the reaction Si2H6* → 2 SiH3* on Rh(111) precovered with 1.3 hfac per nm², 1.57 nm² cell, hfac: hexafluoroacetylacetonate by RPBE//rev-vdW-DF2 (remark: the path may rise further; only an estimate, as no saddle converged; further bonds break past the saddle) → reverse activation barrier from the separately adsorbed products 3.90 eV, energy of the transition state relative to the gas-phase reactant 0.55 eV